We ran HISS on the Al2O3/4H-SiC(0001) interface with one nearby C atom replaced by Si (site bonded to 1 O + 3 Si, 0.5 Å into 4H-SiC from interface 2 on its C face (000-1) against Al2O3) (remark: one site in one model; a metastable level in HSE06; involves a charge that breaks a bond of the interface's own; not converged with the cell's size; the same calculation in HSE06 missed its lab check) and found that its transition level above valence band of 4H-SiC (0/-1) is 2.41 eV and its transition level above valence band of 4H-SiC (-1/-2) is 1.48 eV.